Calculations on Nb4VCN4 (space group P-6m2) with r²SCAN yield a density of states within about 0.2 eV of the Fermi level of 0.294 states/eV per atom.

Calculations on the tantalum niobium nitride Ta$_{2}$Nb$_{3}$N$_{5}$ (space group P$\bar{6}$m2) with HSE yield a density of states within about 0.2 eV of the Fermi level of 0.027 states/eV per atom.

Calculations on HfZr$_{2}$Ru$_{3}$ intermetallic (space group P4/mmm) with OFR2 yield a density of states within about 0.2 eV of the Fermi level of 0.266 states/eV per atom.

With DFT-LDA, we obtain for Ti$_{6}$PdPb intermetallic (space group Pm$\bar{3}$) (remark: doubtful: the average over energy may be far from the value at the Fermi level itself, and can even change the other way) a density of states within about 0.2 eV of the Fermi level of 1.032 states/eV per atom.

With HSE, we obtain for LaPtSiN (space group P4/nmm) a density of states within about 0.2 eV of the Fermi level of 0.284 states/eV per atom, a shear modulus (Hill average) of 78.11 GPa, a Young's modulus (Hill average) of 201.2 GPa, an elastic constant C11 of 216.8 GPa, an elastic constant C12 of 112.1 GPa and an elastic constant C13 of 113.5 GPa.

Calculations on Hf$_{3}$TiC$_{2}$N$_{2}$ (space group Pmm2) (lattice fixed to that of Hf$_{3}$ZrC$_{2}$N$_{2}$) with BEEF-vdW yield a density of states within about 0.2 eV of the Fermi level of 0.247 states/eV per atom.

Calculations on Ag$_{2}$CoAl$_{3}$ intermetallic (space group P4/mmm) (lattice fixed to that of Ir$_{2}$CoAl$_{3}$) with DFT-LDA yield a density of states within about 0.2 eV of the Fermi level of 0.390 states/eV per atom.

Calculations on the tantalum platinum nitride Ta$_{3}$PtN (space group Pmmm) (lattice fixed to that of V$_{3}$PtN) with HSE yield a density of states within about 0.2 eV of the Fermi level of 0.421 states/eV per atom.